Calculated properties

formula, theory, remark, thermochemical threshold energy at 0 K [eV]
gas-phase dissociative electron attachment e⁻ + HfF2(NMe2) → HfF2 + NMe2⁻, B2GP-PLYP-D3(BJ)//ωB97X-D3(BJ), not checked against measurements; the spin-orbit correction may lower a closed shell slightly too much, 3.55
gas-phase dissociative electron attachment e⁻ + Ti(OiPr)4 → Ti(OiPr)3⁻ + OiPr, ωB97M-V//ωB97X-D3(BJ), not checked against measurements, 3.87